Calculations on an ordered substitutional alloy with Y occupying 1/16 of the Mo sites in Mo [Im-3m, no. 229] (charge-neutral Mo15Y cell with Pm-3m symmetry) with r2SCAN (remark: good to about 1 Å³) yield a (V_alloy − V_host) per Y atom of 7.4 Å^3.